Within r²SCAN, PtPd5Zr2 in No. 55 is found to have a D(EF) of 0.23 per eV per atom.
SrRh6SiSb3 in P-6m2 was studied in r²SCAN, where its D(EF) equals 0.36 per eV per atom.
PtPd8CaSr2 in No. 166 was studied in r²SCAN, where its spectral width of the hyperbolic regime equals 0.00 eV and its mean imaginary dielectric constant ε₂ due to interband transitions at wavelengths of 800 to 2500 nm equals 41.
Within r²SCAN, PtRu4V5 in No. 123 is found to have a (ρλ)_max (worst transport axis) of 38.3 ×10⁻¹⁶ Ω m² and a spin polarisation of the current of 12 %.
CaFeO(AsO4) in P212121 was studied in r²SCAN+U shifted to the HSE06 gap, where its direct optical absorption onset E_onset at 1 μm⁻¹ equals 3.46 eV, its calculated energy difference ΔE (absorption onset minus band gap) equals 0.09 eV, its direct optical absorption onset E_onset at 10 μm⁻¹ equals 3.73 eV, its optical absorption coefficient for vertical transitions at a wavelength of 589 nm equals 0.00 per μm and its ideal solar cell efficiency for a 0.5 μm thick absorber with direct absorption only equals 1.3 %.
Within r²SCAN, WTl3O3F3 in No. 146 is found to have an electron density-of-states effective mass of 2.6 m_e, a Nc at 300 K of 1e+20 cm^-3, an energy separation between the two lowest conduction bands of 0.32 eV, an effective mass of a hole (m*h) of 3.0 m_e, a hole DOS effective mass of 3.0 m_e and a valence band effective density of states Nv at 300 K of 1.3e+20 cm^-3.
TiCrZnS4 in No. 74 was studied in r²SCAN, where its elastic constant C11 equals 147 GPa, its elastic constant C12 equals 51.6 GPa, its elastic constant C13 equals 64.3 GPa, its elastic constant C22 equals 160 GPa, its elastic constant C23 equals 72.5 GPa and its elastic constant C33 equals 130 GPa.
Within r²SCAN, AcTl3As2O6 in No. 164 is found to have an O 2p electron count per atom (filled states) of 4.8 and a normalized first moment of the occupied O 2p projected density of states about the VBM of -2.77 eV.